Calculated properties

TiRu (#221), Zn solute, chemical potentials bounded by the elemental phases or spontaneous vacancy formation, competing compounds not considered by optB86b-vdW on r2SCAN geometries (remark: the same calculation in r2SCAN missed its lab check; may not be converged with the cell's size; this route is in doubt) => equilibrium activation energy of diffusion by Ti vacancies, from its most stable site (Ru-rich) 4.88 eV, equilibrium activation energy of diffusion by Ti vacancies, from its most stable site (Ti-rich) 7.38 eV
Ti5Si3 (#193), Nb solute, chemical potentials bounded by the elemental phases or spontaneous vacancy formation, competing compounds not considered by PBEsol on r2SCAN geometries (remark: the same calculation in r2SCAN missed its lab check) => equilibrium activation energy of diffusion by Ti vacancies, from its most stable site (Ti-rich) 6.05 eV, equilibrium activation energy of diffusion by Ti vacancies, from its most stable site (Si-rich) 4.71 eV